## Cu on Ti's site in amorphous Ru50Ti50, mean over sites
RPBE on r²SCAN geometries results
remark: the same calculation in r2SCAN missed its lab check; a learned potential made the glass; only 1 site gave a value; sites were chosen for an easy hop of the host's atom
activation energy of the vacancy hop relative to Ti's own (barrier difference less binding): -0.15 eV

## substitutional Zn on the Ti site in amorphous Ti₄₂C₁₇N₄₁, averaged over the different sites
r2SCAN results
remark: not checked against measurements; a learned potential made the glass; some hops end in hardly any well; other atoms move most in some hops; some hops differ from the host atom's; sites were chosen for an easy hop of the host's atom
activation energy of the vacancy hop relative to Ti's own (barrier difference less binding): -1.31 eV

## substitutional Rh on the Ti site in amorphous Ti₄₂Si₈N₅₀, averaged over the different sites
r2SCAN results
remark: not checked against measurements; a learned potential made the glass; some hops don't start from their lowest state; some hops differ from the host atom's; other atoms move most in some hops; sites were chosen for an easy hop of the host's atom
activation energy of the vacancy hop relative to Ti's own (barrier difference less binding): 0.19 eV

## substitutional Pd on the Ti site in amorphous Ti₄₂C₁₇N₄₁, averaged over the different sites
r2SCAN results
remark: not checked against measurements; a learned potential made the glass; some hops end in hardly any well; some hops differ from the host atom's; sites were chosen for an easy hop of the host's atom
activation energy of the vacancy hop relative to Ti's own (barrier difference less binding): -0.85 eV

## Sn on Ti's site in amorphous Ti42C17N41, mean over sites
r2SCAN results
remark: not checked against measurements; a learned potential made the glass; some hops differ from the host atom's; some hops end in hardly any well; sites were chosen for an easy hop of the host's atom
activation energy of the vacancy hop relative to Ti's own (barrier difference less binding): -1.46 eV

## substitutional In on the Ti site in amorphous Ti₄₂C₁₇N₄₁, averaged over the different sites
r2SCAN results
remark: not checked against measurements; a learned potential made the glass; some hops differ from the host atom's; some hops end in hardly any well; sites were chosen for an easy hop of the host's atom
activation energy of the vacancy hop relative to Ti's own (barrier difference less binding): -1.62 eV